Computed values

When Li5H4F (space group C2/m, monoclinic) is calculated with HSE06, the calculated direct band gap is 5.294 eV and the reciprocal of the direction-averaged inverse hole effective mass is 0.782 mₑ. When wurtzite ZnTe (space group P63mc) (+1.2% shear strain between [11-20] and [0001]) is calculated with PBEsol, the total energy per atom referenced to zero strain is 0.250 meV atom⁻¹ and the shear stress is 0.232 GPa. We ran AM05 on LiPd2Si (space group Fm-3m) (remark: without LO-TO splitting) and found that its highest-frequency Γ mode without LO–TO splitting is 451 cm^-1. We ran LDA on 2H-copper aluminum oxide and found that its calculated E_gap is 2.0 eV. When hafnium diantimonide (space group P4/nmm, tetragonal) (shear strain of +4.5% between the [110] and [001] directions) is calculated with r2SCAN (remark: without LO-TO splitting), the highest-frequency Γ mode without LO–TO splitting is 199 cm^-1. We ran PBEsol on Nb3Ta4 (space group I4/mmm, tetragonal) and found that its DOS within ~0.2 eV of E_F is 1.384 states/eV per atom, its Voigt–Reuss–Hill shear modulus is 55.39 GPa, its isotropic Young's modulus in the Voigt–Reuss–Hill (VRH) scheme is 151.9 GPa, its second-order elastic constant C11 is 279.7 GPa, its second-order elastic constant C12 is 155.4 GPa and its second-order elastic constant C13 is 155.9 GPa. When Cu2BaAs2 (space group P4/nmm, tetragonal) is calculated with HISS, the DOS within ~0.2 eV of E_F is 0.293 states/eV per atom. When Mo2V3 (space group R-3m, rhombohedral) is calculated with SevenNet-0 (machine-learned potential), the heat of formation is -0.1 eV/atom. We ran TPSS on SnAu2Ba2As (space group P-6m2, hexagonal) and found that its DOS within ~0.2 eV of E_F is 0.508 states/eV per atom. When Li4Rb2KCsTe4 (space group I4mm, tetragonal) (under biaxial strain of -0.75% in the (001) plane) is calculated with PBEsol (remark: without LO-TO splitting), the highest-frequency Γ mode without LO–TO splitting is 324 cm^-1. We ran LDA on AlNi6Nb (space group P-6m2, hexagonal) and found that its volume is 11 Å³/atom. When nickel monosilicide (space group Pmmn, orthorhombic) (shear strain of +3.38% between the [001] and [010] directions) is calculated with r2SCAN, the DOS within ~0.2 eV of E_F is 0.260 states/eV per atom, the mean Fermi velocity ⟨v_F⟩ is 5.983 10⁵ m/s, the total energy per atom referenced to zero strain is 5.571 meV atom⁻¹ and the shear stress is 4.665 GPa.